Calculated properties

gas-phase oxidative addition of H$_{2}$O to CoCl$_{2}$ to form CoH(OH)Cl$_{2}$ by ωB97X-D3(BJ) (remark: a species has a lower, rearranged form) -> O···H separation in the product after cleavage of this bond 2.33 Å, Mayer bond order (MBO) of the cleaved O–H bond in the product 0.03, length of the newly formed Co–O bond in the product 1.70 Å, Mayer bond order of the product's new cobalt–oxygen bond 1.17, length of the newly formed Co–H bond in the product 1.41 Å, Mayer bond order of the product's new cobalt–hydrogen bond 0.81
ZrSiO4 in I41/amd, Li on Si's site by r²SCAN (remark: this charge state isn't settled) -> Li local moment for q = +2 (PAW sphere) 0.00 μ_B, Li local moment for q = 0 (PAW sphere) 0.00 μ_B
Al2SbAs in P-4m2, interstitial Co, an ordered alloy, in the growth that favours it most, with chemical potentials relative to the elements of -0.6 eV for Co by r2SCAN+rVV10 with HSE06 band edges (remark: a lower state may be missing; the defect may not keep this charge in a larger cell; not checked against measurements) -> formation energy E$_{f}$ of the defect with charge +2 for a Fermi level at the top of the valence band 1.69 eV
amorphous Ga-Zn oxide (Ga:Zn = 1:5), Zn atom (bonded to 4 O; 3.06 Å from the defect) at interstitial H (charge -1; as H on metal; nearest metals Zn at 1.7 Å, Ga at 1.8 Å, Zn at 2.2 Å, Zn at 3.0 Å and Zn at 3.1 Å) by LAK on r2SCAN geometries (remark: such values missed their lab check; a learned potential made the glass; usually not the lowest form at this charge) -> QCC C_Q for Zn-67 15.0 MHz
β-Si$_{3}$N$_{4}$(0001) with 6.0 NH$_{2}$/nm² and 6.0 NH/nm², band of the antisymmetric N-H stretch of hydrogen-bonded NH2 bonded to Si (one mode per cell) at the reacting site after the step N-H* + RuCp2 → N-Ru(C5H5)* + CpH, 1.5 nm² per periodic cell by rev-vdW-DF2 (remark: not checked against measurements; the product may have lower forms) -> surface-normal component of the infrared intensity per cell 16 km/mol
Ga/MgO(100) (single adatom, bare surface) by PBEsol (remark: the same calculation in r2SCAN+rVV10 missed its lab check on barriers) -> surface migration energy by the hopping mechanism, easiest direction 0.071 eV
Ru(0001) (clean), band of the skeletal bend at N bonded to two C and Ru (mixed with the skeletal bend at Ru bonded to N and 9 Ru; one mode per cell) at the reacting site after the step SiH3(NiPr2) → SiH3* + NiPr2*, 1.0 nm² per periodic cell by r2SCAN+rVV10 (remark: not checked against measurements; the product may have lower forms) -> surface-normal component of the infrared intensity per cell 2.2 km/mol
RhAl in Pm-3m, Pt migration by the vacancy mechanism, on Al's site, paired with a vacancy of Al by PBEsol on r2SCAN geometries (remark: not checked against measurements) -> impurity–vacancy binding energy (positive if attractive) -0.12 eV
amorphous ternary oxide containing indium and gallium in a mole ratio of 1 to 5, O atom (bonded to 2 In and 1 Ga at 1.81 to 2.11 Å), melt-quench model no. 6, without defects by HSE06 on r2SCAN geometries (remark: such values missed their lab check; a learned potential made the glass) -> NQCC C_Q for ¹⁷O 5.40 MHz
the aqueous cleavage of the Ge-Se bond of GeH2(OH)-SeGeH3 (a cluster model of GeSe) by HF, 3 further explicit waters, etchant at 1 mol/L, associative path by r2SCAN-D4/SMD//B3LYP-D4 (remark: this method missed its lab check) -> Gibbs free energy of activation ΔG‡ at 25 °C for the greatest climb from the reactants or any previously reached minimum 60.5 kJ mol⁻¹, decadic logarithm of the Eyring–Polanyi rate per bond in s⁻¹ at 25 °C with etchant at 1 mol dm⁻³ 2.2
bare hexagonal La2O3(0001), C atom (bonded to H and 2 O, and to O of the surface) of intact adsorbed HCOOH, coverage 0.83 per nm² by PBEsol ΔSCF on r2SCAN+rVV10 geometries (remark: not checked against measurements; at best metastable, as a reacted form is lower; a bond of the surface opens; a little less sure, as it converged slowly) -> C 1s CLS (ref. C bonded to H and 2 O in HCOOH gas) -2.56 eV
O-covered W(110) (0.50 ML, threefold sites, 2×1), C atom (in C3H9Si; bonded to 3 H and Si; one of 3 alike) of the adsorbed product of the step SiMe3(NMe2) → SiMe3* + NMe2*, coverage = 0.88/nm2 by r2SCAN on r2SCAN+rVV10 geometries (remark: the product may have lower forms; the hole is probably overscreened in this small cell) -> final-state Bader charge of C, including the core-hole charge -1.41 e, extra electrons in the adsorbate's Bader volumes with the core hole relative to the ground state (overestimate of charge transfer) 0.30
Mo3Si in Pm-3n, Be migration by the interstitial mechanism by optB86b-vdW on r2SCAN geometries (remark: not checked against measurements) -> 3D migration barrier 0.07 eV, formation energy of the highest transition state for Be migration, referenced to bulk Be 4.42 eV
HfZrO4 in Pc, Mg on Hf's site next to W on Hf's site, an ordered alloy, in its lowest form at each charge by r²SCAN (remark: not checked against measurements) -> Ω$_{rel}$ for q = -1 with E$_{F}$ at the valence-band maximum -2.6 Å^3, trace of the relaxation volume tensor for q = -1, E$_{F}$ at the CBM -4.7 Å^3
the gas-phase reaction Hf(N(CH3)2)3Cp + cyclo[CH2SiH2CH2SiH2] → Hf(CH2SiH2CH2SiH2(cyclo[CHCHCHCHCH]))(N(CH3)2)3, second reactant: a molecular model of a carbosilane ring of two Si; surface modeled: a low-k organosilicate by PW6B95-D3(BJ)//ωB97X-D3(BJ) (remark: not checked against measurements; another of the model's groups binds in the highest saddle, which may lie too low) -> activation enthalpy ΔH‡ at 298 K for the singlet pathway from isolated reactants 178.0 kJ mol⁻¹
reaction NiCp(NO)* → Ni(Cp)* + NO* on Ni-terminated δ-Ni2Si(100) (axes b < a < c) precovered with 3.8 Cl per nm², slab cell with a surface area of 1.05 nm² by optB88-vdW//rev-vdW-DF2 (remark: the same calculation in rev-vdW-DF2 missed its lab check on clean surfaces' barriers; the layer rearranges into a higher form than its reference, and a lower one may exist) -> transition-state energy referenced to the vapour-phase reactant -2.00 eV, change in apparent activation energy relative to the clean surface, both measured from the gas phase 0.28 eV
4H-SiC in P63mc, Be on Si's site next to interstitial H, 4H polytype, charge 0, spin 1/2, on the quasi-cubic site of Si, about C1 symmetry, nucleus: Si with 4 C at 1.86 to 1.90 Å, 1.86 Å from the atom with the most spin by HSE06 (remark: the isotropic part lacks core polarization) -> isotropic part of the ²⁹Si hyperfine tensor 19.9 MHz, ²⁹Si dipolar hyperfine coupling T (A∥ = a$_{iso}$ + 2T) 0.32 MHz
clean InAs(001) with the β2(2×4) reconstruction, reaction H2S(g) → SH* + H* (dissociative adsorption; SH goes to the In atom and H to the As atom) at a threefold atom at the trench's edge and the dimer atom that it bears (bare In and bare As), in-plane supercell area 2.96 nm² by rev-vdW-DF2//r2SCAN+rVV10 (remark: not checked against measurements) -> adsorption energy before reaction, E(adsorbed) − E(separated) -0.56 eV, overall reaction energy, from the separated reactants to the product -0.69 eV
quartz (silicon(IV) oxide) in No. 154, Ga$_\text{Si}$-Ga$_\text{Si}$ associate, most stable configuration of each charge state by DD-r2SCAN (remark: the pair may not be bound; not checked against measurements) -> Ω$_{rel}$ for q = -2 with E$_{F}$ at the valence-band maximum 17.3 Å^3, trace of the relaxation volume tensor for q = -2, E$_{F}$ at the CBM -24.0 Å^3, dΔE_f/dε for (001) in-plane biaxial strain (positive in tension), q = -2, ε$_{F}$ = 0 at the VBM -87 meV/%, dE_f/dε for uniaxial stress ∥ [100] (ε > 0 in tension, q = -2, E$_{F}$ = E$_{VBM}$, min. over orientations) -54 meV/%, maximum strain derivative of the defect formation energy over orientations, uniaxial tension along [100], charge state -2, Fermi level at the VBM -27 meV/%
HI adsorbate on Si-terminated NbSi$_{2}$(10$\bar{1}$2) bearing 7.8 F atoms nm⁻², slab cell with a surface area of 1.53 nm² by rev-vdW-DF2 (remark: the surface itself rearranges; the layer rearranges into a lower form than its reference) -> minimum adsorbate–surface I–Nb distance 3.16 Å, internal I-H bond length of the adsorbate 1.64 Å
an extra S atom in amorphous Ti37Al27C36, in one cell, at the most stable site, with nearby atoms Ti 2.41, Ti 2.45, Ti 2.47, Ti 2.52, Ti 2.57, Ti 2.66, Al 2.69, Ti 2.86 Å away, without zero-point energy by r²SCAN (remark: not checked against measurements; a most stable site has a host atom moved to another place, and a lower one may have been missed; a learned potential made the glass) -> E$_{sol}$ (most stable site, per atom, vs. triplet S$_{2}$ gas) -1.81 eV
ferroelectric orthorhombic (Pca2_1) Hf$_{0.5}$Zr$_{0.5}$O$_{2}$(001) sandwiched between short-circuited Si-terminated CoSi$_{2}$(001) electrodes, 8 cation planes thick, ordered alloy, fluorite-type CoSi2 strained to fit the film, abrupt single-domain model, polarization counted from cubic fluorite, with 1/2 O removed for each outermost cation at its top interface, polarized away from the top interface by r2SCAN+rVV10 (remark: not checked against measurements) -> mean cation–anion relative polar displacement along the plane normal in the bulk 0.29 Å
non-crystalline SnO$_{2}$, reaction Sn-O + H2O → Sn-OH + H-O of one molecule with one Sn-O bond, at the transition state for a single 1.97 Å bond picked because its product lies low, with 5 O on the attacked Sn and 2 Sn on the leaving O at 142° to the bond by r2SCAN+rVV10 (remark: a learned potential made the glass; other bonds change too; the attacked bond doesn't fully break) -> magnitude of the imaginary frequency with all other glass atoms fixed 734 1/cm, Sn–O distance for the scissile bond (attacked to departing atom) 2.04 Å, d(Sn–O) between the attacked atom and the O from the molecule 2.50 Å, O–H distance (O from the molecule, H the transferred atom) 1.14 Å, distance between the leaving-group oxygen and the transferring hydrogen 1.34 Å
zirconium disilicide (ZrSi$_{2}$) in No. 63, Pt impurity, chemical-potential range limited by precipitation of the pure elements or by vacancies forming spontaneously, without other compounds as competing phases by PBEsol on r2SCAN geometries (remark: the same calculation in r2SCAN missed its lab check; this route is in doubt) -> equilibrium activation energy for diffusion by the Zr vacancy mechanism, relative to its most stable site (Zr-rich limit) 11.67 eV, Q (V_Zr mechanism, equilibrium, Si-rich, from the most stable site) 5.97 eV
interstitial H near SiO$_{2}$ on polar Al$_{0.25}$Ga$_{0.75}$N faces, a-SiO$_{2}$ on N-face Al$_{0.25}$Ga$_{0.75}$N(000$\bar{1}$), interface 2, 2.4 Å into the a-SiO$_{2}$, 1 O neighbours for q = +1, 1 Ga for q = -1 by HSE06 (remark: one site in one model; its depth differs with its charge; this method missed its lab check) -> thermodynamic charge transition level ε(+1/-1) referenced to the Al$_{0.25}$Ga$_{0.75}$N valence band maximum 3.24 eV, (+1/-1) charge transition level below the CBM of Al$_{0.25}$Ga$_{0.75}$N 0.48 eV, trap energy E$_{T}$ − E$_{V}$ for the +1/-1 transition, with respect to the a-SiO$_{2}$ valence band 4.09 eV, thermodynamic transition level (+1/-1), energy below the conduction band minimum of amorphous SiO$_{2}$ 3.38 eV
the gas-phase dissociative ionization e⁻ + OsO3F2 → OsO3F + F⁺ + 2 e⁻ by CCSD(T)//ωB97X-D3(BJ) (remark: not checked against measurements; some of this molecule's thresholds have a large triples correction) -> reaction threshold energy from thermochemistry at 0 K 20.53 eV
initially bare Mo(110), then modified (added N: 1.2 per nm²), recoil ejection of MoN from the surface, kick along the outward normal to the group MoN as a whole with ligands that it shared with its neighbours, which has 10 Mo-Mo and 3 N-Mo bonds to the surface and whose Mo lies 1.10 Å below the highest atom, 0.84 nm² cell at 0 K, one trajectory after a recoil of 9.319 eV by r2SCAN molecular dynamics -> potential energy gained by the system at time 14.29 fs 1.80 eV, potential energy gained by the system at time 28.73 fs 2.13 eV, potential energy gained by the system at time 46.93 fs 3.70 eV, potential energy gained by the system at time 63.65 fs 4.18 eV, potential energy gained by the system at time 83.3 fs 6.02 eV, potential energy gained by the system at time 114.18 fs 6.87 eV
amorphous ternary oxide containing indium and zinc in a mole ratio of 5 to 1, In atom (bonded to 6 O; 3.72 Å from the defect) at interstitial H (charge -1; as H on metal; nearest metals In at 1.7 Å, In at 1.8 Å, In at 2.7 Å, Zn at 3.4 Å and Zn at 3.6 Å) by LAK on r2SCAN geometries (remark: such values missed their lab check, which had only other elements; a learned potential made the glass; usually not the lowest form at this charge) -> ¹¹⁵In NMR quadrupolar coupling parameter C_Q -171 MHz
amorphous Al$_{2}$O$_{3}$ film with TaN(001) top and bottom electrodes and 4.8 × 10¹⁴ cm⁻² of extra oxygen, Ta atom (bonded to 1 C at 1.82 Å and 5 N at 2.14 to 2.67 Å; bonded to the added C; 0.3 Å outside the electrode's outer plane) at C on O's site (2.1 Å into the amorphous Al2O3 from the electrode's outer plane) in a stack by r2SCAN ΔSCF (remark: atoms' shifts narrowly missed their lab check; one small model of the interface; the stack has a lower, rebuilt form) -> E$_{B}$(Ta 4f, with defect) − E$_{B}$(Ta 4f, same atom without defect) -1.39 eV
HfO$_{2}$/SiO$_{2}$/strained-Si$_{0.75}$Ge$_{0.25}$(001) stack (Si in-plane lattice parameter), Si atom (bonded to 4 O at 1.60 to 1.67 Å; 2.7 Å from the defect's centre; 2.4 Å into the amorphous SiO2 from the Si0.75Ge0.25/SiO2 interface at the channel's lower face) at interstitial H (charge +1; 2.8 Å into the amorphous SiO2 from the SiO2/HfO2 interface nearest the channel's lower face) in a stack by HSE06 ΔSCF (remark: atoms' shifts narrowly missed their lab check; one small model of the interface; the alloy is an ordered stand-in; the frozen core made Si's shifts 12% too large in test molecules) -> E$_{B}$(Si 2p, with defect) − E$_{B}$(Si 2p, same atom without defect) 0.35 eV
beta-Ga2O3 in C2/m, Se on O's site, on the O site with 3 Ga neighbours at a mean 1.91 Å, net spin 0 μB at charge +2 and 1 μB at charge +1 by HSE06 (remark: a lower electronic state was found; one charge is never the lowest (negative U); one vibration describes it poorly; from an extrapolated curve; such values missed their lab check) -> Huang–Rhys factor S for relaxation in charge state +1 from the geometry of charge state +2 62
reaction Hf(N(CH3)2)Cp(NH)* → HfCp(NH)* + N(CH3)2* on Hf/N-terminated HfN(100) by r2SCAN+rVV10//rev-vdW-DF2 (remark: this method puts whole depositions too far uphill) -> reaction energy E$_{rxn}$, non-interacting separate adsorbates 0.70 eV